When a neutral Ti-on-vanadium antisite defect (Ti_V) (next to 4 Ti and 4 V) in IrV₂Ti (space group F4̄3m, no. 216) (supercell of 32 atoms) is calculated with vdW-DF2, the density of states within about 0.4 eV of the Fermi level is 0.880 states/eV per atom.
When a neutral Ti vacancy defect (VTi) in Ti₂NbHf₂C₅ (space group R3̄m, no. 166) (supercell of 40 atoms) is calculated with DFT-PBEsol, the density of states within about 0.4 eV of the Fermi level is 0.262 states/eV per atom.
When Ga2AlTe4 (space group I-42m) is calculated with AM05, the density of states within about 0.4 eV of the Fermi level is 0.396 states/eV per atom and the highest zone-centre vibration of the computed cell is 310.1 cm⁻¹.
When Rh incorporated on the Cr sublattice (RhCr) in AlB2-type chromium diboride (1 of 8 replaced) is calculated with DFT-HSE06, the density of states within about 0.4 eV of the Fermi level is 0.189 states/eV per atom, the spin polarisation near the Fermi level is 1.56 %, the net spin moment of the cell is 17.26 μB and the largest spin moment on one atom is 2.588 μB.
We ran optB88-vdW on Na incorporated on the Ca sublattice (NaCa) (site 2 of 3) in ordered Sr₀.₃₇₅Ca₀.₆₂₅ (space group Cmmm, no. 65) (1 of 20 replaced) and found that its density of states within about 0.4 eV of the Fermi level is 1.270 states/eV per atom.
We ran DFT-PBEsol on Fe incorporated on the Pt sublattice (FePt) (next to 3 Ca, 3 In, 1 La and 4 Pt) in In₂Pt₄LaCa (space group P6̄m2, no. 187) (1 of 16 replaced) and found that its density of states within about 0.4 eV of the Fermi level is 0.514 states/eV per atom, its spin polarisation near the Fermi level is -15.71 % and its largest spin moment on one atom is 2.601 μB.
When Ti₅C₄O (space group R3̄m, no. 166) is calculated with DFT-r2SCAN, the density of states within about 0.4 eV of the Fermi level is 0.368 states/eV per atom.
When Zn incorporated on the Ga sublattice (ZnGa) in Ga₂Ag₃Sc₂ (space group C2/m, no. 12) (1 of 8 replaced) is calculated with DFT-PBEsol, the density of states within about 0.4 eV of the Fermi level is 0.563 states/eV per atom.
We ran DFT-PBEsol on Al substituting for B (site 3 of 5) in B5N3As2 (space group Cm) (20% Al) and found that its density of states within about 0.4 eV of the Fermi level is 0.158 states/eV per atom.
We ran DFT-PBEsol on I incorporated on the Te sublattice (ITe) (site 2 of 2) in SnY₃Te₂ (space group C2/c, no. 15) (1 of 12 replaced) and found that its density of states within about 0.4 eV of the Fermi level is 0.357 states/eV per atom.
We ran DFT-PBEsol on CaLa3Te4 (space group P63/mmc) and found that its density of states within about 0.4 eV of the Fermi level is 0.596 states/eV per atom.
When a neutral B interstitial (Bᵢ) in GaSc₂YN (space group P4/mmm, no. 123) (supercell of 30 atoms) is calculated with rMS-RPBEl, the density of states within about 0.4 eV of the Fermi level is 0.420 states/eV per atom.
When Ir₂Ba₂S₃O (space group Pm, no. 6) is calculated with DFT-HSE06, the density of states within about 0.4 eV of the Fermi level is 0.318 states/eV per atom.
When CuBa₂N₂ (space group I4/mmm, no. 139) is calculated with HISS, the density of states within about 0.4 eV of the Fermi level is 0.506 states/eV per atom.
We ran optPBE-vdW on Zn incorporated on the In sublattice (ZnIn) (next to 12 Cu, 3 Hf and 1 In) in In₃Cu₈Hf (space group Cm, no. 8) (1 of 9 replaced) and found that its density of states within about 0.4 eV of the Fermi level is 0.256 states/eV per atom.
We ran r2SCAN+SOC on Zr₃CaN₄ (space group P6₃/mmc, no. 194) and found that its density of states within about 0.4 eV of the Fermi level is 0.250 states/eV per atom.
We ran DFT-r2SCAN on NiAuSn3 (space group P21/c) and found that its density of states within about 0.4 eV of the Fermi level is 0.423 states/eV per atom.
We ran TM on a neutral Sc-on-Al antisite defect (ScAl) in Al₂RuSc₃ (space group P4/mmm, no. 123) (supercell of 24 atoms) and found that its density of states within about 0.4 eV of the Fermi level is 0.573 states/eV per atom.
When Au incorporated on the Rh sublattice (AuRh) in SnRhZr₆ (space group Pm3̄, no. 200) (1 of 4 replaced) is calculated with DFT-HSE06, the density of states within about 0.4 eV of the Fermi level is 0.825 states/eV per atom.
We ran DFT-HSE06 on In incorporated on the Al sublattice (InAl) in ordered CaGa₀.₅Al₀.₅ (space group Cmcm, no. 63) (1 of 8 replaced) and found that its density of states within about 0.4 eV of the Fermi level is 0.464 states/eV per atom.
When La₆GeSe₅ (space group C2/m, no. 12) is calculated with DFT-HSE06, the density of states within about 0.4 eV of the Fermi level is 0.387 states/eV per atom.
When Be incorporated on the Pt sublattice (BePt) in fluorite-type Sn₂Pt (space group Fm3̄m, no. 225) (1 of 8 replaced) is calculated with r2SCAN+SOC, the density of states within about 0.4 eV of the Fermi level is 0.337 states/eV per atom.
When Si incorporated on the Ga sublattice (SiGa) in AlGaHf (space group P4/nmm, no. 129) (1 of 8 replaced) is calculated with SCAN, the density of states within about 0.4 eV of the Fermi level is 0.389 states/eV per atom.
We ran BLYP on Ga₃NbZr₄ (space group I4/mcm, no. 140) and found that its density of states within about 0.4 eV of the Fermi level is 1.004 states/eV per atom.